{"formula": "Mg₇Au₂In", "sg": "I4/mmm", "xc": "DFT (r2SCAN)", "ε″ (interband, 0.5 eV)": 68, "ε″ (interband, 0.75 eV)": 45, "ε″ (interband, 1 eV)": 29, "ε″ (interband, 1.25 eV)": 20, "ε″ (interband, 1.5 eV)": 17, "ε″ (interband, 2 eV)": 24}